DFT results

1. substitutional Co on Ru sites at the Σ3 (111)[1-10] STGB in CsCl-structured RuAl, solute coverage of 1.62 nm⁻²: r2SCAN (remark: not checked against measurements) segregation energy from the same sort of site in bulk RuAl (negative if bound) (most stable site) -0.15 eV